Calculated properties

ZnGaAl (P3m1) by PBEsol → calculated E_gap 0.00 eV
CuAu-I ordered In0.5Ga0.5As (P-4m2) by HSE06 → calculated E_gap 0.71 eV; vs measured: In0.5Ga0.5As (alloy, F-43m): band gap = 0.72 eV (polycrystal, 300 K, direct, n = 5e16 to 2.5e18 cm-3, photoconductivity)
Rb7Hf2Re3O12(BO3)4 (P3) by HSE06 → calculated E_gap 1.20 eV
LaIrSe2S (Pnma) by HSE06+D3 → calculated E_gap 1.36 eV
Ba8In8O19 (Cm) by HSE06 → calculated E_gap 2.51 eV
ordered InSe0.5S0.5 (R3m) by HSEsol → calculated E_gap 1.47 eV
BPH4 (Pmmn) by HSE06 → calculated E_gap 6.06 eV
Fe3Pd (Fm-3m) by r2SCAN → calculated E_gap 0.00 eV
NaInSn3Ge2 (C2) by HSE06 → calculated E_gap 0.26 eV
Na2MgSiS4 (I-42m) by r2SCAN+rVV10 → calculated E_gap 3.89 eV
Tl2GeTe5 (I4/mcm) by HSE06 (remark: without spin-orbit coupling) → calculated E_gap 0.13 eV; vs measured: Tl2GeTe5 (P4/mbm): band gap = 0.17 eV (Seebeck curve shape)
LiCuO2 (P21/c) by r2SCAN+U → calculated E_gap 1.31 eV
rubidium tantalate (Pm-3m) by HSE06 → calculated E_gap 3.46 eV
BeB2O4 (I-4) by DD-r2SCANH → calculated E_gap 10.93 eV
AgHgInSe3 (C222_1) by HSE06 → calculated E_gap 1.32 eV
thorium germanate (I4_1/amd) by HSE06 → calculated E_gap 5.84 eV
tungsten trioxide (Pnma) by HSE06 → calculated E_gap 2.60 eV; vs measured: WO3 (P21/c): band gap = 2.7 eV (n-type)
K3As7 (Cmc2_1) by HSE06 → calculated E_gap 1.81 eV
Ga2GeAs2 (Imm2) by evGW0 → calculated E_gap 1.32 eV
ordered Hf0.5Zr0.5Cl4 (P2) by HSE06 → calculated E_gap 4.83 eV
trirutile magnesium bismuthate by r2SCANh → calculated E_gap 0.97 eV; vs measured: optical gap = 1.8 eV (diffuse reflectance)
InGa2Se4 (P-3m1) by r2SCAN+rVV10 → calculated E_gap 0.42 eV
PbCO3 (P63mc) by HSE06 → calculated E_gap 4.26 eV; vs measured: PbCO3 (Pnma): band gap = 4.4 eV
platinum(II) sulfide (P6_222) by HSE06 → calculated E_gap 0.45 eV; vs measured: PtS (tetragonal, B17, P42/mmc): optical gap = 0.8 eV (polycrystal)